Computed values

[DFT-r2SCAN] Mo3Mn8Ru in P3m1: maximum sphere-projected spin moment = 2.86 μ_B
[r²SCAN+rVV10] Ta7S12 in C2/m: maximum sphere-projected spin moment = 0.44 μ_B
[r²SCAN+rVV10] Np₂MnTl₂Se₆ in No. 12: maximum sphere-projected spin moment = 4.41 μ_B
[DFT-r2SCAN] CoNiGe in P63/mmc: maximum sphere-projected spin moment = 1.56 μ_B, relative energy of the lowest-lying non-altermagnetic spin structure (lowest altermagnet taken as zero) = -205 meV per magnetic atom